Computed values

With DFT-PBEsol, we obtain for Ba2Au2Sn (Immm) (+3% biaxial strain in the (100) plane) (remark: without LO-TO splitting) a top zone-centre optical mode of 98 1/cm.
Calculations on silver gallium telluride (AgGaTe$_{2}$) (R3m, No. 160) (at the lattice parameters of AgInTe$_{2}$) with vdW-DF-cx (remark: without LO-TO splitting) yield a top zone-centre optical mode of 195 1/cm.
With DFT-HSE06, we obtain for CoNi (Pm$\bar{3}$m, No. 221) (remark: without LO-TO splitting) a top zone-centre optical mode of 238 1/cm.
Calculations on Ag$_{3}$PdZr$_{4}$ (P4/mmm, No. 123) with DFT-PBEsol (remark: without LO-TO splitting) yield a top zone-centre optical mode of 180 1/cm.
With DFT-PBEsol, we obtain for AgCl$_{4}$Cu$_{2}$ (I$\bar{4}$, No. 82) (remark: without LO-TO splitting) a top zone-centre optical mode of 279 1/cm.
With SevenNet-0+D3(BJ) (machine-learned potential), we obtain for dehydroxylated pyrophyllite (Al2Si4O11) (P-1) (+0.75% biaxial strain in the (001) plane) (remark: without LO-TO splitting) a top zone-centre optical mode of 1086 1/cm.
Calculations on AgAuZn$_{2}$Zr$_{2}$ (P$\bar{6}$m2, No. 187) with DFT-r2SCAN (remark: without LO-TO splitting) yield a top zone-centre optical mode of 225 1/cm.
Calculations on Al$_{2}$Co$_{3}$Mo$_{3}$ (R32, No. 155) (under 12 GPa) with DFT-r2SCAN (remark: without LO-TO splitting) yield a top zone-centre optical mode of 371 1/cm.
With DFT-PBEsol, we obtain for Al2CF2 (P-3m1) (remark: without LO-TO splitting) a top zone-centre optical mode of 791 1/cm.
Calculations on SnZn3TeSe3 (Pm) with DFT-PBEsol (remark: without LO-TO splitting) yield a top zone-centre optical mode of 221 1/cm.
Calculations on bismuth oxysulfide (Bi$_{2}$O$_{2}$S) (P$\bar{3}$m1, No. 164) ((0001) in-plane biaxial strain of +2%, no out-of-plane cell relaxation) with SOGGA11 (remark: without LO-TO splitting) yield a top zone-centre optical mode of 370 1/cm.
With DFT-PBEsol, we obtain for Au$_{3}$TaTe$_{4}$ (P$\bar{4}$3m, No. 215) (remark: without LO-TO splitting) a top zone-centre optical mode of 190 1/cm.
With DFT-HSE06, we obtain for SiV$_{2}$ (I4/mcm, No. 140) (at the lattice parameters of Mo$_{2}$Si) (remark: without LO-TO splitting) a top zone-centre optical mode of 459 1/cm.
With PET-OMat-S (machine-learned potential), we obtain for Ir$_{2}$NiZr (P4/mmm, No. 123) (remark: without LO-TO splitting) a top zone-centre optical mode of 219 1/cm.
With DFT-PBEsol, we obtain for Cr2Pt3 (I4/mmm) (remark: without LO-TO splitting) a top zone-centre optical mode of 302 1/cm.
With MACE-MPA-0+D3(BJ) (machine-learned potential), we obtain for AgBa$_{2}$Cd$_{2}$CuS$_{5}$ (Cm, No. 8) ((001) in-plane biaxial strain of +1.5%) (remark: without LO-TO splitting) a top zone-centre optical mode of 288 1/cm.
With DFT-PBEsol, we obtain for MgCd4Te5 (I-4m2) (-3% biaxial strain in the (001) plane, other dimensions held) (remark: without LO-TO splitting) a top zone-centre optical mode of 291 1/cm.
Calculations on Pb3SnSTe3 (R3m) (+2% uniaxial strain along [0001]) with DFT-r2SCAN (remark: without LO-TO splitting) yield a top zone-centre optical mode of 185 1/cm.
Calculations on Al$_{3}$InMg$_{2}$O$_{8}$ (R$\bar{3}$m, No. 166) with DFT-r2SCAN (remark: without LO-TO splitting) yield a top zone-centre optical mode of 713 1/cm.
Calculations on WReS3Se (P3m1) with r2SCAN+D3(BJ) (remark: without LO-TO splitting) yield a top zone-centre optical mode of 435 1/cm.
With DFT-PBEsol, we obtain for PtNi2Al3 (P4/mmm) (remark: without LO-TO splitting) a top zone-centre optical mode of 359 1/cm.
With PET-OMat-S (machine-learned potential), we obtain for AuTi4SiN2 (P-6m2) (remark: without LO-TO splitting) a top zone-centre optical mode of 582 1/cm.
With PET-OMat-S+D3(BJ) (machine-learned potential), we obtain for Mo$_{3}$SSe$_{4}$Te (Cm, No. 8) (remark: without LO-TO splitting) a top zone-centre optical mode of 399 1/cm.
With DFT-PBEsol, we obtain for Ag$_{2}$O$_{6}$TeZn$_{2}$ (C2/m, No. 12) (remark: without LO-TO splitting) a top zone-centre optical mode of 642 1/cm.